| formula | symmetry | functional | remark | slope of ln(magnetic moment) vs. ln(volume) | incompressibility K [GPa] |
|---|---|---|---|---|---|
| Cr₅SnSe₈ | Cm | r2SCAN | - | 0.27 | 38.8 |
| Nd₂Bi | I4/mmm | r2SCAN+rVV10 | 4f moments left out | 1.67 | 57.9 |